Calculated properties

Compound	Case	Functional	Remark	Ionization potential [eV]
Sb2OTe2	ultrathin sheet, +1.5% biaxial strain in its plane	HSE06@PBE	-	5.10
MoS2	ultrathin sheet	DFT-PBE	-	5.94
BP	ultrathin sheet	HSE06@PBE	-	5.34
SnGeS2	ultrathin sheet, +0.75% uniaxial strain in its plane, at right angles to a shortest lattice vector	DFT-PBE	-	4.82
Ti2S3Se	sheet	DFT-HSE06	doubtful: this k-mesh is coarse for a metal	5.90
WMoS4	ultrathin sheet	DFT-PBE	-	5.81
GeS	sheet	HSE06@PBE	-	4.84
BiInSe2Te	ultrathin sheet	revPBE+D3	doubtful	5.67
SnPtS2Te2	ultrathin sheet	optB86b-vdW	doubtful	4.49
Pd2TeSeS2	ultrathin sheet	DFT-PBE	doubtful	5.22
InI	ultrathin sheet, +1% uniaxial strain in its plane, at right angles to a shortest lattice vector	DFT-PBE	-	4.87
MoTe2	ultrathin sheet	DFT (LDA)	-	5.15
BiTeI	sheet, -1% biaxial strain in its plane	BLYP	doubtful	5.83
MnBiSbTe4	sheet	PBE+U	-	4.73
WMo2S6	ultrathin sheet	revPBE	-	5.75
Zr2S3Se	ultrathin sheet	DFT-PBEsol	-	6.01
InTe	sheet	DFT-PBE	-	4.96
In2GaAl3S9	ultrathin sheet, on the lattice of In2GaSb3S9	DFT-PBE	doubtful	6.78
TiS2	ultrathin sheet	DFT-PBE	-	5.78
In5GaTe6	ultrathin sheet	DFT-PBEsol	-	5.42
Bi2Te2Se	ultrathin sheet	DFT-HSE06	-	5.77
CuCl2	ultrathin sheet	DFT-PBE	-	6.60
InGaSSe	ultrathin sheet, +0.5% biaxial strain in its plane	HSE06@PBE	-	6.49
ZrS2	ultrathin sheet	HSEsol	-	7.06
MgI2	ultrathin sheet, +1.6% uniaxial strain in its plane, at right angles to a shortest lattice vector	vdW-DF-cx	-	6.25
SnO	ultrathin sheet	DFT-r2SCAN	-	5.68
AsI3	ultrathin sheet	WC	-	6.13
PtSSe	sheet, on the lattice of SnSSe	HSE06@PBE	doubtful	6.79
ZrNBr	ultrathin sheet, -2% biaxial strain in its plane	DFT (LDA)	-	6.44
ZrSn3S8	ultrathin sheet	DFT (LDA)	-	6.80
Bi3InSe3Te3	ultrathin sheet	DFT-r2SCAN	doubtful	5.87
InSe	ultrathin sheet	rSCAN	-	5.70